amorphous gallium-zinc oxide (1:5 Ga:Zn), Zn atom (bonded to 4 O; 3.34 Å from the defect) at interstitial H (charge -1; as H on metal; nearest metals Zn at 1.7 Å, Zn at 2.0 Å, Zn at 2.4 Å, Zn at 2.5 Å and Zn at 2.9 Å) | HSE06 on r²SCAN geometries (remark: such values missed their lab check; a learned potential made the glass; usually not the lowest form at this charge) | quadrupole coupling C_Q of ⁶⁷Zn 24.7 MHz
amorphous In-Zn oxide (In:Zn = 1:2), Zn atom (bonded to 5 O; to 4 O without the defect; 3.01 Å from the defect) at an O vacancy (charge +2; the missing O was bonded to 2 In and 2 Zn; nearest metals Zn at 1.9 Å, In at 1.9 Å, Zn at 2.0 Å, In at 2.5 Å and Zn at 3.0 Å) | HSE06 on r²SCAN geometries (remark: such values missed their lab check; a learned potential made the glass) | quadrupole coupling C_Q of ⁶⁷Zn 16.7 MHz
amorphous indium-zinc oxide (1:5 In:Zn), Zn atom (bonded to 4 O; 3.59 Å from the defect) (the lower in coupling of 2 such) at an O vacancy holding one H (charge +1; as H on metal; the missing O was bonded to 2 In and 2 Zn; nearest metals Zn at 2.0 Å, Zn at 2.0 Å, In at 2.2 Å, In at 2.9 Å and Zn at 3.2 Å) | r²SCAN (remark: such values missed their lab check; a learned potential made the glass) | quadrupole coupling C_Q of ⁶⁷Zn -19.0 MHz | field-gradient asymmetry η 0.62
amorphous gallium-zinc oxide (1:2 Ga:Zn), Zn atom (bonded to 4 O; 2.60 Å from the defect) at interstitial H (charge -1; as a hydroxyl; nearest metals Zn at 2.4 Å, Ga at 2.6 Å, Zn at 2.6 Å, Ga at 2.6 Å and Zn at 3.0 Å) | LAK on r²SCAN geometries (remark: such values missed their lab check; a learned potential made the glass; metals trap two of the electrons, and in HSE06 such forms are almost never as stable as charge +1; the sign means little, as η is near 1) | quadrupole coupling C_Q of ⁶⁷Zn -10.3 MHz
amorphous indium-zinc oxide (1:3 In:Zn), Zn atom (bonded to 4 O; 2.91 Å from the defect) at an O vacancy holding two H (charge +2; as one H on metal and a hydroxyl; the missing O was bonded to 3 In and 1 Zn; nearest metals Zn at 1.7 Å, In at 2.0 Å, In at 2.6 Å, In at 3.0 Å and In at 3.6 Å) | HSE06 on r²SCAN geometries (remark: such values missed their lab check; a learned potential made the glass) | quadrupole coupling C_Q of ⁶⁷Zn -13.0 MHz
amorphous phase of In-Ga-Zn-O with 2:1:3 cation stoichiometry, Zn atom (bonded to 4 O; to 5 O without the defect; 2.04 Å from the defect) at an O vacancy (charge 0; the missing O was bonded to 1 In and 3 Zn; nearest metals In at 1.4 Å, Zn at 1.9 Å, Zn at 2.0 Å, Zn at 2.2 Å and Zn at 3.2 Å) | LAK on r²SCAN geometries (remark: such values missed their lab check; a learned potential made the glass) | quadrupole coupling C_Q of ⁶⁷Zn 22.4 MHz
amorphous gallium-zinc oxide (1:1 Ga:Zn), Zn atom (with a share of the trapped electrons; neighbours O at 1.96, 2.01 and 2.21 Å; nearest metal Ga at 2.38 Å; 1.82 Å from the defect) at an O vacancy with one H 4.0 Å away (charge -1; as H on metal; the missing O was bonded to 2 Ga and 2 Zn; the metals nearest to the vacant site are Ga at 1.3 Å, Zn at 1.8 Å, Zn at 2.1 Å, Zn at 3.2 Å and Zn at 3.4 Å) | LAK on r²SCAN geometries (remark: such values missed their lab check; a learned potential made the glass; metals trap two of the electrons) | quadrupole coupling C_Q of ⁶⁷Zn 21.4 MHz | field-gradient asymmetry η 0.73